Simulation summary

[r2SCAN+rVV10//rev-vdW-DF2] C–H bond scission in C5H6* to give C5H5* and H* on Mo(111) (remark: not checked against measurements): ΔE of reaction with adsorbates at infinite separation = -0.70 eV
[ωB97X-D3(BJ)] ligand redistribution Ga(C2H5)3(g) + Si2H6(g) → GaH(C2H5)2(g) + CH3CH2SiH2SiH3(g): Ga-H distance (new bond, first product) = 1.58 Å, Mayer bond order (MBO) of the newly formed Ga–H bond in the first product = 0.95, Hirshfeld charge q(Ga) in the first product = 0.46 e, r_Si–C (new bond in product 2) = 1.88 Å, Mayer bond order of the new Si-C bond in the second product = 1.07, Hirshfeld charge of the reaction-site Si atom in the second product = 0.23 e
[RPBE//rev-vdW-DF2] CH2(ads) → CH(ads) + H(ads) on TiSi(210) (Si termination, b < c < a setting) (remark: not checked against measurements): ΔE of reaction with adsorbates at infinite separation = 0.37 eV
[HSE06] t-phase Hf0.5Zr0.5O2 (P42/nmc) with 18.8% Tm (cation-site basis) and 4.69% compensating O vacancies (O-site basis), zero stress, one Hf13Zr13Tm6O61 special quasirandom structure (SQS) (remark: not checked against measurements; the tetragonal cell is distorted, and is tetragonal only on average; nearer to cubic than to tetragonal): shortest pseudocubic lattice parameter = 5.123 Å, intermediate edge length of the pseudocubic cell = 5.125 Å, longest pseudocubic lattice constant = 5.127 Å
[r2SCAN+rVV10] unsupported w-AlN(10-10) film (P6_3mc, 6 cation layers), ε_∥ = +2% (biaxial), no surface passivation (remark: the same calculation in HSE06 missed its lab check; the k-mesh can miss a band edge): ionization energy (IE) from the bulk VBM to the mean vacuum level of the two faces = 6.40 eV
[harmonic transition-state theory on r2SCAN+rVV10//rev-vdW-DF2] reaction Ir(CH2CHCHCH2)(Cp)* + O* → Ir(Cp)* + CH2CHCH(CH2)O* on Ir(111) (remark: the same calculation in rev-vdW-DF2 missed its lab check on barriers; the path may rise further; only an estimate, as no saddle converged): log10 of the forward rate coefficient in s⁻¹ per surface site at 200 °C, for unit coverages of the reactants = 3.6, log10 of the forward rate coefficient in s⁻¹ per surface site at 300 °C, for unit coverages of the reactants = 5.3, log10 of the forward rate coefficient in s⁻¹ per surface site at 400 °C, for unit coverages of the reactants = 6.5, log10(k_rev/s⁻¹) at 300 °C, per site at unit coverages = -19.8
[optB88-vdW//rev-vdW-DF2] Ru(10-11) surface step EtC₅H₄(a) + O(a) → cyclo[C(CH2CH2)CHCHCHCH](a) + OH(a) (remark: the same calculation in rev-vdW-DF2 missed its lab check): activation barrier with respect to the separately adsorbed reactants = 1.53 eV
[LAK] tetragonal La7Ni16 in I-42m, no. 121, geometry optimized at the r²SCAN level: specific Sharvin conductance, (001) plane = 0.231 ×10¹⁵ S/m², specific Sharvin conductance, (100) plane = 0.217 ×10¹⁵ S/m², specific Sharvin conductance, (110) plane = 0.224 ×10¹⁵ S/m², specific Sharvin conductance, (101) plane = 0.226 ×10¹⁵ S/m², specific Sharvin conductance, (111) plane = 0.227 ×10¹⁵ S/m²
[r2SCAN+rVV10//rev-vdW-DF2] CH3CH2CH3 on Ni-terminated δ-Ni2Si(100), indexed with b < a < c (remark: the same calculation in rev-vdW-DF2 missed its lab check): chemisorption or physisorption energy (negative if bound) = -0.70 eV, reaction energy of formation from gaseous CH4 and gaseous H2 = 0.81 eV
[PBEsol] m-ZrO2 (space group P21/c) with substitutional Al at 3.12% and Y at 3.12% of cation sites plus charge-compensating vacancies at 1.56% of O sites, zero stress, one Zr30AlYO63 special quasirandom structure (SQS) (remark: not checked against measurements): E − E_Pca2_1 = -49.0 meV per formula unit
[ωB97M-V//r2SCAN+rVV10] a-Ta2O5 with an OH site density of 4.7 sites/nm², tricarbonyl(trimethylenemethane)ruthenium adsorbed on a full inhibitor layer of (dimethylamino)trimethylsilane (bound by SiMe3(NMe2) + H* → SiC3H9* + C2H7N; 3.9 per nm²), simulation cell cross-section 1.27 nm² (remark: not checked against measurements; one patch of a glass that a learned potential made; the slab has a lower form): adsorption energy for molecular (undissociated) adsorption, negative if favourable = -0.62 eV
[RPBE on PBEsol geometries] cubic V (vanadium metal) in Im-3m, no. 229, 1/2⟨111⟩ dislocation of edge character, dislocation with b = 1/2⟨111⟩ lying along ⟨112⟩ in the (110) slip plane, periodic dipole model, 22 Å between cores (remark: not checked against measurements): dislocation line energy (core + elastic) = 0.556 eV/Å